Computed values

compound; symmetry; system; theory; remark; result
CdHgS2; Pmm2; -1% biaxial strain in the (100) plane; PBE; -; "longest distance from Cd to its first shell of neighbours 2.568 Å; strain normal to the (100) plane 0.973 %"
As1 Bi1 Cd5 P2 Zn1; Amm2, no. 38; (001) in-plane biaxial strain of -1.5%; PBEsol; -; "longest distance from Cd to its first shell of neighbours 2.864 Å; strain normal to the (001) plane 0.752 %"
Cd1 S1 Se1 Zn1; Cm, no. 8; (010) in-plane biaxial strain of -3%; PBE; -; "longest distance from Cd to its first shell of neighbours 2.649 Å; strain normal to the (010) plane 3.167 %"
Cd1 O6 Sn5; Pmm2, no. 25; (001) in-plane biaxial strain of -0.5%; PBE+D3(BJ); -; "longest distance from Cd to its first shell of neighbours 2.364 Å; strain normal to the (001) plane 0.228 %"
Cd1 F3 H3 Ti1; Pmmm, no. 47; -; PBEsol; -; longest distance from Cd to its first shell of neighbours 1.910 Å
Cd2 S1 Te2 Zn1; Imm2, no. 44; (001) in-plane biaxial strain of +2%; LDA; -; "longest distance from Cd to its first shell of neighbours 2.743 Å; strain normal to the (001) plane -2.785 %"
Bi2 Br1 Cd2 I1 S4; Cm, no. 8; (001) in-plane biaxial strain of +1.2%; r2SCAN; -; "longest distance from Cd to its first shell of neighbours 2.972 Å; strain normal to the (001) plane -1.095 %"
As1 Br1 Ca1 Cd1; Pmm2, no. 25; -; PBE; -; longest distance from Cd to its first shell of neighbours 2.567 Å
Cd1 Ge1 O4 Sn2; Cm, no. 8; under 4.5 GPa; rev-vdW-DF2; -; "longest distance from Cd to its first shell of neighbours 2.417 Å; change in volume -7.388 %"
CdZn3S2Te2; Cmm2; -; r2SCAN; -; longest distance from Cd to its first shell of neighbours 2.756 Å
Cd3 Hg3 Se1 Te5; Cm, no. 8; under uniaxial strain of +2% in the [100] direction; PBEsol; -; "longest distance from Cd to its first shell of neighbours 2.840 Å; mean transverse strain -0.682 %"
Cd1 Mg1 Te4 Zn2; Pmm2, no. 25; under uniaxial strain of +4.5% in the [010] direction; PBE; -; "longest distance from Cd to its first shell of neighbours 2.871 Å; mean transverse strain -1.323 %"
SrIrCd4; Pmma; +3% biaxial strain in the (001) plane; PBEsol; -; "longest distance from Cd to its first shell of neighbours 3.623 Å; strain normal to the (001) plane -2.965 %"
Cd2 Se4 Te1 Zn3; Imm2, no. 44; -; PBE; -; longest distance from Cd to its first shell of neighbours 2.813 Å
Cd1 Hg1 Se3 Zn1; Imm2, no. 44; under uniaxial strain of -1.5% in the [100] direction; PBEsol; -; "longest distance from Cd to its first shell of neighbours 2.620 Å; mean transverse strain 0.502 %"
Cd4 Se1 Te5 Zn2; Pmm2, no. 25; (010) in-plane biaxial strain of +0.8%; r2SCAN; -; "longest distance from Cd to its first shell of neighbours 2.832 Å; strain normal to the (010) plane -0.670 %"
Cd1 O2 Zn1; Pmc21, no. 26; under uniaxial strain of +1.5% in the [100] direction; PBE; -; "longest distance from Cd to its first shell of neighbours 2.257 Å; mean transverse strain -0.535 %"
Mg2Cd2ZnHgTe6; C2; -1% biaxial strain in the (100) plane; r2SCAN; -; "longest distance from Cd to its first shell of neighbours 2.832 Å; strain normal to the (100) plane 1.285 %"
Cd3 S4 Zn1; Cm, no. 8; under uniaxial strain of -2.4% in the [100] direction; r2SCAN; -; "longest distance from Cd to its first shell of neighbours 2.570 Å; mean transverse strain 0.868 %"
Cd6 S1 Te6 Zn1; Cm, no. 8; (100) in-plane biaxial strain of -0.5%; PBEsol; -; "longest distance from Cd to its first shell of neighbours 2.819 Å; strain normal to the (100) plane 0.437 %"
Cd3Sn2MgO6; P4mm; at 6 GPa; rVV10; doubtful; longest distance from Cd to its first shell of neighbours 2.269 Å
Cd3 Mg2 Se1 Te4; Cm, no. 8; under uniaxial strain of -1.5% in the [010] direction; PBE; -; "longest distance from Cd to its first shell of neighbours 2.869 Å; mean transverse strain 0.501 %"
Cd1 Mg2 Pb1; Pmm2, no. 25; (100) in-plane biaxial strain of -2%; PBE; -; "longest distance from Cd to its first shell of neighbours 3.427 Å; strain normal to the (100) plane 1.670 %"